At the DFT (PBEsol) level, the (100) InSe3Y4 surface (I4/mmm, No. 139) (14.5 Å thin film) shows a work function φ of 3.34 eV.

At the DFT-LDA level, the (100) AlIn8 surface (I4/mmm, No. 139) (5.1 Å thin film) shows a work function φ of 4.16 eV.

At the DFT-LDA level, the (10-10) GaMg2 surface (P-62m, No. 189) (6.7 Å thin film) shows a work function φ of 4.09 eV.

According to HSE06 hybrid DFT, the (100) GeLaPPd surface (P4/nmm, No. 129) (10.4 Å thin film) has a work function φ of 3.66 eV.